Simulation summary

compound & symmetry & case & theory & remark & mean density of states in a window of roughly ±0.4 eV centred on EF [states/eV per atom] \\
\hline
rhombohedral Mo₃Si₄C₇ & R3m & antimony-for-silicon substitution (Sb_{Si}) (site 2 of 4), 25% Sb doping & DFT (PBEsol) & - & 0.387 \\
tetragonal CaRh₂GeP & I4mm & - & MS2 & - & 0.446 \\
SrGa6 & P4/mmm & neutral Ga vacancy (5-fold site), 28-atom cell & r2SCAN meta-GGA & - & 0.304 \\
rock-salt HfN & Fm-3m & Ag substituting for Hf, 1 in 27 & DFT (PBEsol) & doubtful & 0.261 \\